Calculated properties

| Formula | Symmetry | Case | Method | Remark | Substitution energy [eV] |
|---|---|---|---|---|---|
| Fe11Si5 | Pm-3m | Ru_{Fe} (next to 3 Fe and 5 Si), 1/22 substitution | PBEsol | - | 0.20 |
| Li2Cu2TeO6 | C2/m | Hg_{Li}, 1/8 substitution | BEEF-vdW | doubtful: it includes the strain energy of another functional's geometry | 4.53 |
| ordered RuCl2.5Br0.5 | Amm2 | S_{Cl} (site 1 of 3), 1/20 substitution | r2SCAN+D3(BJ) | - | 0.76 |
| Nb2PtPd9 | P4/mmm | Au_{Pd} (site 3 of 4), 1/18 substitution | HSE06 | doubtful: it includes the strain energy of another functional's geometry | 1.00 |